compound  space group  theory  lattice constant a [Å]  lattice constant b [Å]  lattice constant c [Å]  density [g/cm³]  β of the conventional cell [°]
VSnS4  P2/m  PBE+D3(BJ)  5.419  3.441  6.268  4.232  90.78